Compound, Space group, System, experiment, Functional, Remark, Ionization energy [eV]
O6SiSrTe(11-22) surface, "P312, no. 149", "terminated by O over O, from the bulk band edges", -, DFT-r2SCAN, -, 7.59
CaNb2O6(010) surface, "C2/m, no. 12", "terminated by CaNb2O6 over CaNb2O6, from the bulk band edges", -, DFT-HSE06, -, 7.88
Ga2S2Se(110) surface, "I41md, no. 109", "terminated by Ga over a half-occupied layer of S and Se, from the bulk band edges", -, r²SCAN+rVV10, -, 6.12
thiospinel Cr2S4Zn(110) surface, -, "terminated by a half-occupied layer of S over a half-occupied layer of Cr, a half-occupied layer of S and ZnCrS2, from the bulk band edges", -, DFT-HSE06, -, 6.63
MnS4Y2(130) surface, "Cmc21, no. 36", "terminated by S over Y and S, from the bulk band edges", -, DFT-r2SCAN, -, 4.85
Cu2O5S2Sc2Sr3(103) surface, "I4/mmm, no. 139", "terminated by Sr over CuO (out of CuScO2) and S, from the bulk band edges", -, DFT-r2SCAN, -, 2.88
MgSnAsP, Cc, "(110) surface, ending in half a plane of As over Mg, As and Sn, from the bulk band edges", -, r²SCAN+rVV10, -, 4.70
alpha-NbO5P(001) surface, -, "terminated by O (out of NbO) over Nb (out of NbO) and 4 O, from the bulk band edges", -, DFT-r2SCAN, -, 9.31
rock salt PbTe(210) surface, "Fm-3m, no. 225", "terminated by PbTe over PbTe, from the bulk band edges", PbTe (Fm-3m): ionisation energy = 5 eV (photoemission threshold), r²SCAN+rVV10, -, 4.76
BaDy2O5Pd(100) surface, "P4/mbm, no. 127", "terminated by Dy over 2 O, from the bulk band edges", -, DFT-HSE06, 4f levels left out, 3.78
P2Se6Sn2(011) surface, "P21/c, no. 14", "terminated by Se over Sn, from the bulk band edges", -, DFT-HSE06, -, 5.70
LaY(AsO4)2, I-4, "(001) surface, ending in 2 O over LaAs, from the bulk band edges", -, DFT-HSE06, -, 8.08